DFT results

At the r2SCAN + spin-orbit coupling level, HfNi4P2 in P42/mnm (r2SCAN structure) shows a (ρ₀λ)_a, constant mean free path of 13.2 ×10⁻¹⁶ Ω m², a c-axis ρ₀λ figure of merit in the constant-mean-free-path approximation of 10.8 ×10⁻¹⁶ Ω m² and a ratio λ/⟨σ⟩ of mean free path to direction-averaged conductivity (constant λ) of 12.3 ×10⁻¹⁶ Ω m².

At the r2SCAN meta-GGA level, AlCV2 MAX phase (r2SCAN structure) shows a (ρ₀λ)_a, constant mean free path of 8.83 ×10⁻¹⁶ Ω m², a c-axis ρ₀λ figure of merit in the constant-mean-free-path approximation of 31.2 ×10⁻¹⁶ Ω m² and a ratio λ/⟨σ⟩ of mean free path to direction-averaged conductivity (constant λ) of 11.6 ×10⁻¹⁶ Ω m².

According to r2SCAN + spin-orbit coupling, Rh5Y in P6/mmm (remark: not checked against measurements; the phonons aren't converged; the lattice has imaginary phonons at 295 K in one or more functionals) has a (ρ₀λ)_a, constant mean free path of 9.36 ×10⁻¹⁶ Ω m², a c-axis ρ₀λ figure of merit in the constant-mean-free-path approximation of 6.13 ×10⁻¹⁶ Ω m² and an orientation-averaged ρ₀λ figure of merit in the constant-mean-free-path approximation of 7.96 ×10⁻¹⁶ Ω m².

According to r2SCAN meta-GGA, L12 Ir3Ti (remark: not checked against measurements) has a ρ₀λ figure of merit in the constant-mean-free-path approximation of 8.04 ×10⁻¹⁶ Ω m².

According to r2SCAN meta-GGA, Heusler Cu2InZr (r2SCAN structure) has a ρ₀λ figure of merit in the constant-mean-free-path approximation of 13.1 ×10⁻¹⁶ Ω m².

According to r2SCAN meta-GGA, TaNi3 in P21/m (r2SCAN structure, axes a < b < c) has a ratio λ/⟨σ⟩ of mean free path to direction-averaged conductivity (constant λ) of 20.9 ×10⁻¹⁶ Ω m².

According to LAK, Li7Pb2 in P-3m1 (r2SCAN structure) has a (ρ₀λ)_a, constant mean free path of 20.1 ×10⁻¹⁶ Ω m², a c-axis ρ₀λ figure of merit in the constant-mean-free-path approximation of 38.0 ×10⁻¹⁶ Ω m² and a ratio λ/⟨σ⟩ of mean free path to direction-averaged conductivity (constant λ) of 23.8 ×10⁻¹⁶ Ω m².

According to LAK, C15 Al2Ca in Fd-3m (remark: not checked against measurements) has a ρ₀λ figure of merit in the constant-mean-free-path approximation of 11.7 ×10⁻¹⁶ Ω m².

According to r2SCAN meta-GGA, GaK in Pnma (r2SCAN structure, axes b < c < a) has a (ρ₀λ)_a, constant mean free path of 462 ×10⁻¹⁶ Ω m², a resistivity–mean free path product for transport along b, constant-λ approximation of 19.0 ×10⁻¹⁶ Ω m², a c-axis ρ₀λ figure of merit in the constant-mean-free-path approximation of 396 ×10⁻¹⁶ Ω m² and a ratio λ/⟨σ⟩ of mean free path to direction-averaged conductivity (constant λ) of 52.4 ×10⁻¹⁶ Ω m².

At the DFT (PBEsol) level, Hg3Y in P63/mmc (r2SCAN structure) shows a (ρ₀λ)_a, constant mean free path of 13.6 ×10⁻¹⁶ Ω m², a c-axis ρ₀λ figure of merit in the constant-mean-free-path approximation of 14.2 ×10⁻¹⁶ Ω m² and a ratio λ/⟨σ⟩ of mean free path to direction-averaged conductivity (constant λ) of 13.8 ×10⁻¹⁶ Ω m².

According to DFT (PBEsol), skutterudite NiP3 (r2SCAN structure) has a ρ₀λ figure of merit in the constant-mean-free-path approximation of 20.4 ×10⁻¹⁶ Ω m².

According to RPBE, D022 Ga3Hf (remark: not checked against measurements) has a (ρ₀λ)_a, constant mean free path of 14.6 ×10⁻¹⁶ Ω m², a c-axis ρ₀λ figure of merit in the constant-mean-free-path approximation of 16.7 ×10⁻¹⁶ Ω m² and an orientation-averaged ρ₀λ figure of merit in the constant-mean-free-path approximation of 15.3 ×10⁻¹⁶ Ω m².

At the r2SCAN + spin-orbit coupling level, InPd5Se in P4/mmm (r2SCAN structure) shows a (ρ₀λ)_a, constant mean free path of 19.5 ×10⁻¹⁶ Ω m², a c-axis ρ₀λ figure of merit in the constant-mean-free-path approximation of 18.6 ×10⁻¹⁶ Ω m² and a ratio λ/⟨σ⟩ of mean free path to direction-averaged conductivity (constant λ) of 19.2 ×10⁻¹⁶ Ω m².

According to DFT (PBEsol), stannite-type Cu2HgSnTe4 (r2SCAN structure) (remark: without dispersion, so weakly bound layers or chains may lie too far apart; its Fermi surface is small, so slight doping could change this greatly; it has a gap, or nearly one, in some functional, so may be no metal) has a (ρ₀λ)_a, constant mean free path of 270 ×10⁻¹⁶ Ω m², a c-axis ρ₀λ figure of merit in the constant-mean-free-path approximation of 289 ×10⁻¹⁶ Ω m² and a ratio λ/⟨σ⟩ of mean free path to direction-averaged conductivity (constant λ) of 276 ×10⁻¹⁶ Ω m².

According to LAK, P2W in C2/m (r2SCAN structure, axes b < c < a) has a ratio λ/⟨σ⟩ of mean free path to direction-averaged conductivity (constant λ) of 27.6 ×10⁻¹⁶ Ω m².

At the DFT (PBEsol) level, Cu2LiSn in P63/mmc (r2SCAN structure) shows a (ρ₀λ)_a, constant mean free path of 13.7 ×10⁻¹⁶ Ω m², a c-axis ρ₀λ figure of merit in the constant-mean-free-path approximation of 12.6 ×10⁻¹⁶ Ω m² and a ratio λ/⟨σ⟩ of mean free path to direction-averaged conductivity (constant λ) of 13.4 ×10⁻¹⁶ Ω m².

At the RPBE level, Cu3Sn in P63/mmc (remark: not checked against measurements) shows a (ρ₀λ)_a, constant mean free path of 10.6 ×10⁻¹⁶ Ω m², a c-axis ρ₀λ figure of merit in the constant-mean-free-path approximation of 10.3 ×10⁻¹⁶ Ω m² and an orientation-averaged ρ₀λ figure of merit in the constant-mean-free-path approximation of 10.5 ×10⁻¹⁶ Ω m².

According to HSE06 hybrid DFT, AlYZn in P63/mmc (r2SCAN structure) has a (ρ₀λ)_a, constant mean free path of 15.0 ×10⁻¹⁶ Ω m², a c-axis ρ₀λ figure of merit in the constant-mean-free-path approximation of 21.7 ×10⁻¹⁶ Ω m² and a ratio λ/⟨σ⟩ of mean free path to direction-averaged conductivity (constant λ) of 16.7 ×10⁻¹⁶ Ω m².

According to DFT (PBEsol), Ge2Pd2Sr in I4/mmm (r2SCAN structure) has a (ρ₀λ)_a, constant mean free path of 10.8 ×10⁻¹⁶ Ω m², a c-axis ρ₀λ figure of merit in the constant-mean-free-path approximation of 12.0 ×10⁻¹⁶ Ω m² and a ratio λ/⟨σ⟩ of mean free path to direction-averaged conductivity (constant λ) of 11.1 ×10⁻¹⁶ Ω m².

At the HSE06 hybrid DFT level, ε-Au3In (with the a axis shorter than b) (remark: not checked against measurements) shows a (ρ₀λ)_a, constant mean free path of 8.50 ×10⁻¹⁶ Ω m², a resistivity–mean free path product for transport along b, constant-λ approximation of 9.29 ×10⁻¹⁶ Ω m², a c-axis ρ₀λ figure of merit in the constant-mean-free-path approximation of 10.7 ×10⁻¹⁶ Ω m² and an orientation-averaged ρ₀λ figure of merit in the constant-mean-free-path approximation of 9.40 ×10⁻¹⁶ Ω m².

At the LAK level, Ge4Ni4Sc3 in Immm (r2SCAN structure, axes a < b < c) shows a (ρ₀λ)_a, constant mean free path of 17.6 ×10⁻¹⁶ Ω m², a resistivity–mean free path product for transport along b, constant-λ approximation of 36.7 ×10⁻¹⁶ Ω m², a c-axis ρ₀λ figure of merit in the constant-mean-free-path approximation of 26.2 ×10⁻¹⁶ Ω m² and a ratio λ/⟨σ⟩ of mean free path to direction-averaged conductivity (constant λ) of 24.5 ×10⁻¹⁶ Ω m².

According to LAK, AuCaIn2 in Cmcm (r2SCAN structure, axes a < c < b) has a (ρ₀λ)_a, constant mean free path of 17.0 ×10⁻¹⁶ Ω m², a resistivity–mean free path product for transport along b, constant-λ approximation of 24.1 ×10⁻¹⁶ Ω m², a c-axis ρ₀λ figure of merit in the constant-mean-free-path approximation of 22.1 ×10⁻¹⁶ Ω m² and a ratio λ/⟨σ⟩ of mean free path to direction-averaged conductivity (constant λ) of 20.6 ×10⁻¹⁶ Ω m².

According to TASK, NiSi in Pmmn (with the a axis shorter than b) (remark: not checked against measurements) has a (ρ₀λ)_a, constant mean free path of 14.8 ×10⁻¹⁶ Ω m², a resistivity–mean free path product for transport along b, constant-λ approximation of 16.6 ×10⁻¹⁶ Ω m², a c-axis ρ₀λ figure of merit in the constant-mean-free-path approximation of 11.5 ×10⁻¹⁶ Ω m² and an orientation-averaged ρ₀λ figure of merit in the constant-mean-free-path approximation of 14.0 ×10⁻¹⁶ Ω m².

At the DFT (PBEsol) level, hcp Ca in P63/mmc (remark: not checked against measurements) shows a (ρ₀λ)_a, constant mean free path of 26.0 ×10⁻¹⁶ Ω m², a c-axis ρ₀λ figure of merit in the constant-mean-free-path approximation of 15.5 ×10⁻¹⁶ Ω m² and an orientation-averaged ρ₀λ figure of merit in the constant-mean-free-path approximation of 21.2 ×10⁻¹⁶ Ω m².

At the r2SCAN + spin-orbit coupling level, LiPd in P-6m2 (r2SCAN structure) shows a (ρ₀λ)_a, constant mean free path of 8.99 ×10⁻¹⁶ Ω m², a c-axis ρ₀λ figure of merit in the constant-mean-free-path approximation of 35.0 ×10⁻¹⁶ Ω m² and a ratio λ/⟨σ⟩ of mean free path to direction-averaged conductivity (constant λ) of 12.0 ×10⁻¹⁶ Ω m².

According to r2SCAN + spin-orbit coupling, TiPdGe in P-62m (r2SCAN structure) has a (ρ₀λ)_a, constant mean free path of 67.0 ×10⁻¹⁶ Ω m², a c-axis ρ₀λ figure of merit in the constant-mean-free-path approximation of 40.3 ×10⁻¹⁶ Ω m² and a ratio λ/⟨σ⟩ of mean free path to direction-averaged conductivity (constant λ) of 54.9 ×10⁻¹⁶ Ω m².

At the DFT (PBEsol) level, GaLuNi in Pnma (r2SCAN structure, axes b < a < c) shows a (ρ₀λ)_a, constant mean free path of 12.3 ×10⁻¹⁶ Ω m², a resistivity–mean free path product for transport along b, constant-λ approximation of 11.4 ×10⁻¹⁶ Ω m², a c-axis ρ₀λ figure of merit in the constant-mean-free-path approximation of 23.0 ×10⁻¹⁶ Ω m² and a ratio λ/⟨σ⟩ of mean free path to direction-averaged conductivity (constant λ) of 14.1 ×10⁻¹⁶ Ω m².

According to r2SCAN meta-GGA, Y5Ge3C in P63/mcm (r2SCAN structure) has a (ρ₀λ)_a, constant mean free path of 71.9 ×10⁻¹⁶ Ω m², a c-axis ρ₀λ figure of merit in the constant-mean-free-path approximation of 14.8 ×10⁻¹⁶ Ω m² and a ratio λ/⟨σ⟩ of mean free path to direction-averaged conductivity (constant λ) of 31.4 ×10⁻¹⁶ Ω m².

According to HSE06 hybrid DFT, OZr3 in R32 (r2SCAN structure) has a (ρ₀λ)_a, constant mean free path of 64.1 ×10⁻¹⁶ Ω m², a c-axis ρ₀λ figure of merit in the constant-mean-free-path approximation of 30.2 ×10⁻¹⁶ Ω m² and a ratio λ/⟨σ⟩ of mean free path to direction-averaged conductivity (constant λ) of 46.7 ×10⁻¹⁶ Ω m².

According to HSE06 hybrid DFT, IrSn4 in I41/acd (r2SCAN structure) has a (ρ₀λ)_a, constant mean free path of 20.8 ×10⁻¹⁶ Ω m², a c-axis ρ₀λ figure of merit in the constant-mean-free-path approximation of 30.4 ×10⁻¹⁶ Ω m² and a ratio λ/⟨σ⟩ of mean free path to direction-averaged conductivity (constant λ) of 23.3 ×10⁻¹⁶ Ω m².

At the DFT (PBEsol) level, Te2W in Pmn21 (r2SCAN structure, axes a < b < c) (remark: without dispersion, so weakly bound layers or chains may lie too far apart; its Fermi surface is small, so slight doping could change this greatly) shows a (ρ₀λ)_a, constant mean free path of 138 ×10⁻¹⁶ Ω m², a resistivity–mean free path product for transport along b, constant-λ approximation of 101 ×10⁻¹⁶ Ω m², a c-axis ρ₀λ figure of merit in the constant-mean-free-path approximation of 592 ×10⁻¹⁶ Ω m² and a ratio λ/⟨σ⟩ of mean free path to direction-averaged conductivity (constant λ) of 159 ×10⁻¹⁶ Ω m².

According to HSE06 hybrid DFT, HfSiTe in P4/nmm (r2SCAN structure) (remark: without dispersion, so weakly bound layers or chains may lie too far apart) has a (ρ₀λ)_a, constant mean free path of 19.7 ×10⁻¹⁶ Ω m², a c-axis ρ₀λ figure of merit in the constant-mean-free-path approximation of 280 ×10⁻¹⁶ Ω m² and a ratio λ/⟨σ⟩ of mean free path to direction-averaged conductivity (constant λ) of 28.6 ×10⁻¹⁶ Ω m².